Computed values

| Crystal | Space group | System | Theory | Remark | Result |
|---|---|---|---|---|---|
| amorphous InGaZnO4 (cooled at 270 K/ps) | - | O atom (bonded to 3 In and 1 Zn; 3.20 Å from the defect) at an O vacancy (charge +2; the missing O was bonded to 3 In; nearest metals In at 2.3 Å, In at 2.5 Å, In at 2.7 Å, In at 3.2 Å and Ga at 3.5 Å) | DFT-r2SCAN | not checked against measurements; a learned potential made the glass; without the cell's charged background, about 0.2 eV higher per unit of positive charge; with the core hole its sign may differ | ΔEB(O 1s, initial state) with respect to the pristine-film O average -0.13 eV; initial-state chemical shift of the O 1s XPS binding energy from the same atom's defect-free value -0.26 eV |
| amorphous Ni55W45 with one Ni atom replaced by Al | - | mean of the per-site values | RPBE on r2SCAN geometries | not checked against measurements; a learned potential made the glass; only 2 sites gave a value; sites were chosen for an easy hop of the host's atom | binding energy to a neighboring Ni vacancy (positive = attractive) -0.07 eV |
| gas-phase dissociative electron attachment e⁻ + SiCl3(OPh) → SiCl3 + OPh⁻ | - | - | ωB97M-V//ωB97X-D3(BJ) | not checked against measurements | thermochemical threshold at 0 K 2.04 eV |
| rutile GeO2 | P42/mnm | vacancy of O next to a vacancy of O, in its lowest form at each charge | DFT-HSE06 | not checked against measurements | relaxation volume for q = +2, EF at the VBM 3.9 Å3; relaxation volume for q = +2, EF at the CBM 20.8 Å3; rate of change of the formation energy with equibiaxial tensile strain in (001), charge +2, Fermi level at the top of the valence band -220 meV/%; first derivative of the defect formation energy with respect to tensile strain, [100] uniaxial stress, q = +2, Fermi level pinned at the top of the valence band -60 meV/% |
| amorphous InGaO_x (In/Ga = 1/2) | - | Ga atom (neighbours O at 1.81, 1.94, 1.94 and 2.07 Å; nearest metal Ga at 2.91 Å; 2.08 Å from the defect) at an O vacancy (charge +1; the missing O was bonded to 3 Ga; nearest metals Ga at 2.0 Å, Ga at 2.1 Å, Ga at 2.4 Å, Ga at 2.8 Å and Ga at 3.3 Å) | LAK on r2SCAN geometries | not checked against measurements; a learned potential made the glass; the isotropic part lacks core polarization; this form is never the stable one in HSE06 | isotropic hyperfine coupling a_iso of gallium-69 575 MHz; ⁶⁹Ga principal hyperfine coupling (smallest in magnitude) 552 MHz; ⁶⁹Ga HFC tensor principal value of intermediate magnitude 554 MHz; ⁶⁹Ga hyperfine tensor eigenvalue of greatest magnitude 618 MHz |
| bare TiN(100) | - | ordered monolayer of the thiol C10H5F17S (R-SH → RS* + ½ H2, R = 1H,1H,2H,2H-perfluorodecyl), 3.74 molecules per nm², 2 per cell | BEEF-vdW on rev-vdW-DF2 geometries | not checked against measurements | SAM formation energy per molecule vs the unfunctionalized surface and gas-phase precursor (negative if exothermic) -1.72 eV; substrate work function before coating 3.14 eV |
| amorphous In-Ga-Zn-O (In:Ga:Zn = 1:2:1) | - | O atom (bonded to 1 In and 2 Ga; 2.44 Å from the defect) at interstitial H (charge +1; as a hydroxyl; nearest metals Zn at 2.4 Å, Ga at 2.4 Å, In at 2.4 Å, Ga at 2.8 Å and In at 2.8 Å) | DFT-r2SCAN | not checked against measurements; a learned potential made the glass; without the cell's charged background, about 0.2 eV higher per unit of positive charge; with the core hole its sign may differ | ΔEB(O 1s, initial state) with respect to the pristine-film O average 0.35 eV; initial-state chemical shift of the O 1s XPS binding energy from the same atom's defect-free value 0.28 eV |
| isolated neutral Si–Os diatomic system | - | lowest electronic state found, unrestricted calculation | scalar-relativistic r2SCAN | - | excess of α over β electrons at an interatomic distance of 0.25 Å 0.00; excess of α over β electrons at an interatomic distance of 0.3 Å 2; excess of α over β electrons at an interatomic distance of 0.35 Å 2; excess of α over β electrons at an interatomic distance of 0.4 Å 0.00; excess of α over β electrons at an interatomic distance of 0.45 Å 0.00; excess of α over β electrons at an interatomic distance of 0.5 Å 0.00 |
| Cl/Si0.5Ge0.5(100)-(2×1) at a coverage of 1 Cl per dimer atom | - | one impact of a neutral 50 eV Ar atom, incident along the normal, aimed at a point 0.1 Å from the middle of the widest gap between the top atoms, on a line that passes 1.85 Å from Ge 1.2 Å below the top and 0.23 Å from Ge 2.5 Å below the top, slab at 0 K, depths below the host's highest atom, negative above it | r2SCAN molecular dynamics | one trajectory, not a mean | distance between the projectile and the closest atom at time 0.8 fs 3.72 Å; distance between the projectile and the closest atom at time 5 fs 3.29 Å; distance between the projectile and the closest atom at time 9.2 fs 2.94 Å; distance between the projectile and the closest atom at time 13.4 fs 2.71 Å; distance between the projectile and the closest atom at time 17.6 fs 2.63 Å; distance between the projectile and the closest atom at time 21.9 fs 2.72 Å |
| gas-phase dissociative electron attachment e⁻ + CdMe2 → CdMe⁻ + CH3 | - | - | ωB97M-V//ωB97X-D3(BJ) | not checked against measurements | thermochemical threshold at 0 K 1.81 eV |
| gas-phase electron-impact dissociative ionization e + ZrCl(OH)2 → ZrCl(OH)⁺ + OH + 2e | - | - | CCSD(T)//ωB97X-D3(BJ) | not checked against measurements | thermochemical threshold at 0 K 12.49 eV |
| the aqueous cleavage of the Si-N bond of Si(NHSiH3)2(NH2)-NH2 (a cluster model of silicon nitride) by water | - | 3 further explicit waters, in pure water, an alternative to the lowest path found, associative path | LC-ωPBE-D3(BJ)/SMD//B3LYP-D4 | this method missed its lab check; ωB97M-V's Si-N barriers are far below those from measured etch rates | Gibbs free energy barrier at 25 °C (largest rise from the reactants or any preceding minimum) 77.0 kJ/mol |
| breaking of the silicon–silicon bond in SiH(SiH3)2-SiH3 (a molecular model of silicon) by HF together with HCl in water | - | direct mechanism with no adduct intermediate, 3 additional explicit waters, preformed etchant complex at 1 mol/L | ωB97M-V/SMD//B3LYP-D4 | this method missed its lab check | Gibbs free energy barrier at 25 °C (largest rise from the reactants or any preceding minimum) 129.5 kJ/mol; log10 of the Eyring rate constant per bond (s⁻¹) at 25 °C and 1 M preassociated etchant -9.9 |
| gas-phase reaction InCl2(OtBu) → InCl(OtBu) + Cl | - | - | ωB97M-V//PBE0-D3(BJ) | not checked against measurements | BDE at 298 K 368.7 kJ/mol; Gibbs free energy change of the reaction at 298 K and 1 bar 328 kJ/mol; Gibbs free energy change of the reaction at 500 K and 1 bar 299 kJ/mol; Gibbs free energy change of the reaction at 700 K and 1 bar 271 kJ/mol |
| Sc-doped wurtzite GaN (16.7% of cations replaced), dopants in full columns along [0001] | - | fully relaxed Ga40Sc8N48 supercell | r2SCAN+rVV10 | not checked against measurements | thickness coupling coefficient kt² 4.3 % |
| amorphous In-Ga-Zn-O (In:Ga:Zn = 1:3:6) | - | Ga atom (bonded to 5 O; 3.62 Å from the defect) at an O vacancy (charge +2; the missing O was bonded to 1 In and 3 Zn; nearest metals Zn at 2.2 Å, In at 2.4 Å, Zn at 2.8 Å, Ga at 3.0 Å and Zn at 3.0 Å) | DFT-r2SCAN | not checked against measurements; a learned potential made the glass; without the cell's charged background, about 0.2 eV higher per unit of positive charge; with the core hole its sign may differ | ΔEB(Ga 1s, initial state) with respect to the pristine-film Ga average 0.05 eV; initial-state chemical shift of the Ga 1s XPS binding energy from the same atom's defect-free value 0.06 eV |